[DFT (LDA)] cubic CdZn₃S₄ (space group No. 215): directionally averaged hole effective mass (harmonic mean) = 0.337 m_e
[DFT (r2SCAN)] rhombohedral YLaAl₂O₆ (space group No. 146): directionally averaged hole effective mass (harmonic mean) = 1.948 m_e
[DFT-PBEsol] Sc5AlN6 (space group P3m1), on the lattice of In5AlN6: directionally averaged hole effective mass (harmonic mean) = 8.430 m_e
[mBJ] orthorhombic Na₂GeO₃ (space group No. 36), pressurized to 5 GPa (remark: doubtful): directionally averaged hole effective mass (harmonic mean) = 5.438 m_e
[DFT (r2SCAN)] α-NaOH (space group Cmcm), +3% biaxial strain in the (001) plane: directionally averaged hole effective mass (harmonic mean) = 1.497 m_e, strain energy = 3.105 meV atom⁻¹, average in-plane normal stress (+ tensile, − compressive) = 1.792 GPa
[DFT-PBEsol] tetragonal SnSi₄Ge₅ (space group No. 82), uniaxial strain ε = -1% along [100]: directionally averaged hole effective mass (harmonic mean) = 0.126 m_e, strain energy = 0.769 meV atom⁻¹, axial stress under uniaxial loading (tensile positive) = -1.053 GPa
[DFT-PBE] orthorhombic Sr₂HgP₂ (space group No. 72): directionally averaged hole effective mass (harmonic mean) = 0.296 m_e
[DFT-PBE] hexagonal ScN (space group No. 194), [0001]–[11̄00] shear strain: +3.38%: directionally averaged hole effective mass (harmonic mean) = 0.341 m_e
[optB88-vdW] rhombohedral Ga₄AlN₅ (space group No. 160): directionally averaged hole effective mass (harmonic mean) = 0.409 m_e
[vdW-DF] ZrSnS3Se (space group P3m1), +1.5% uniaxial strain along [1-100], other dimensions held: directionally averaged hole effective mass (harmonic mean) = 0.320 m_e
[DFT-PBE] monoclinic HfSi₃O₈ (space group No. 3) (remark: doubtful): directionally averaged hole effective mass (harmonic mean) = 1.981 m_e
[optB88-vdW] cubic Pb₂ScTaO₆ (space group No. 225) (remark: doubtful): directionally averaged hole effective mass (harmonic mean) = 1.670 m_e
[DFT (r2SCAN)] tetragonal Cs₂NaLaCl₆ (space group No. 123), pressurized to 4 GPa (remark: doubtful): directionally averaged hole effective mass (harmonic mean) = 3.889 m_e
[DFT (r2SCAN)] Ga7Te10 (space group R32), at 4 GPa: directionally averaged hole effective mass (harmonic mean) = 1.369 m_e
[DFT-PBEsol] monoclinic Ge₃Si₃N₈ (space group No. 6), -0.8% (010) biaxial strain: directionally averaged hole effective mass (harmonic mean) = 1.198 m_e, strain energy = 2.284 meV atom⁻¹, average in-plane normal stress (+ tensile, − compressive) = -3.846 GPa
[GLLB-SC] Hg3AsSe4I (space group P63mc), at 4.5 GPa: directionally averaged hole effective mass (harmonic mean) = 0.777 m_e